Computed values

Hf<sub>4</sub>ZnC<sub>3</sub>Bi (P2<sub>1</sub>/m); r2SCAN; formation energy -0.84 eV per atom
ZnSrSi (P6<sub>3</sub>/mmc), element: Sr; r²SCAN, initial state alone; mean initial-state estimate of the Sr 3d5/2 binding energy 132.91 eV; range of the initial-state estimates of Sr 3d5/2 over the sites 0.00 eV
Al<sub>4</sub>Nb<sub>4</sub>Si<sub>7</sub>C<sub>14</sub> (P3m1); r2SCAN; formation energy -0.32 eV per atom
NiSbAsO<sub>4</sub> (Pbam); r²SCAN+U; shear modulus 31 GPa; Young's modulus 80 GPa
Ga<sub>2</sub>Pd<sub>2</sub>Ca (P4/nmm); r2SCAN; volume 18.7 Å³ per atom
AlGaAc<sub>2</sub>O<sub>6</sub> (P2<sub>1</sub>/m); r2SCAN (remark: with most of the surface rearranged); elongation of the equilibrium shape 1.03; flatness of the equilibrium shape 1.05; share of the equilibrium shape on its main form of face 27 %; mean surface energy of the equilibrium shape 0.77 J/m²; formation energy of a 5 nm particle -3.045 eV per atom; sphericity of the equilibrium shape 0.91
Ir<sub>4</sub>Sr<sub>5</sub>As<sub>4</sub>Br<sub>2</sub>F<sub>4</sub> (I4/mmm); r2SCAN; shear modulus 36 GPa; Young's modulus 89 GPa
Hf2BBi (P63/mmc); r²SCAN+rVV10; density 12.61 g/cm³; energy above competing phases -14 meV/atom; cohesive energy 6.14 eV/atom; states at Fermi level 0.47 per eV per atom